First-principles data

formula, symmetry, system, functional, result
Zn3CrN4, Pmn21, -, r²SCAN, compression modulus 169 GPa
Ti3ON, "Imm2, no. 44", (011)-oriented surface, r²SCAN, surface energy per unit area 2.11 J/m²